Task: estimate the r²SCAN on HSE06 geometries result for a F atom occupying a N lattice site in GaN (charge +1, spin 1/2, about Cs symmetry, nucleus: N with 4 Ga at 1.94 to 1.95 Å, 1.95 Å from the atom with the most spin, mean of 2 alike) (remark: this charge is never the stable one).
Answer: ¹⁴N nuclear quadrupole coupling constant -0.13 MHz and atomic spin population (Voronoi partitioning) 0.060 electrons

Q: What does r²SCAN on HSE06 geometries give for interstitial Ti in β-Si3N4 [P63/m] (charge +2, spin 1, about S6 symmetry, nucleus: N with 3 Si at 1.73 to 1.75 Å, 3.25 Å from the atom with the most spin, mean of 6 alike)?
A: The ¹⁴N nuclear quadrupole coupling constant is -2.13 MHz and the atomic spin population (Voronoi partitioning) is 0.010 electrons.

Q: What does r²SCAN on HSE06 geometries give for a vacancy of B next to a vacancy of N in BN [F-43m] (charge -1, spin 1/2, about Cs symmetry, nucleus: N with 4 B at 1.56 to 1.59 Å, 2.44 Å from the atom with the most spin)?
A: The ¹⁴N nuclear quadrupole coupling constant is 0.07 MHz and the atomic spin population (Voronoi partitioning) is 0.036 electrons.

Q: What does r²SCAN on HSE06 geometries give for C on N's site next to interstitial H in wurtzite AlN [P63mc] (charge +1, spin 1/2, about Cs symmetry, nucleus: N with 4 Al at 1.87 to 1.90 Å, 3.03 Å from the atom with the most spin, mean of 2 alike)?
A: The ¹⁴N nuclear quadrupole coupling constant is 0.25 MHz and the atomic spin population (Voronoi partitioning) is 0.056 electrons.

Q: What does r²SCAN on HSE06 geometries give for a N vacancy in orthorhombic Si2N2O [Cmc21, orthorhombic] (charge -2, spin 1/2, about C1 symmetry, nucleus: N with 3 Si at 1.70 to 1.80 Å, 3.88 Å from the atom with the most spin)?
A: The ¹⁴N nuclear quadrupole coupling constant is -2.10 MHz and the atomic spin population (Voronoi partitioning) is 0.047 electrons.

Q: What does r²SCAN on HSE06 geometries give for a N atom occupying an O lattice site next to a F interstitial in c-In2O3 (charge -1, spin 1/2, about C1 symmetry, nucleus: N with 3 In at 2.13 to 2.19 Å, part of the defect and with the most spin) (remark: a lower, rearranged state exists)?
A: The ¹⁴N nuclear quadrupole coupling constant is 5.10 MHz and the atomic spin population (Voronoi partitioning) is 0.827 electrons.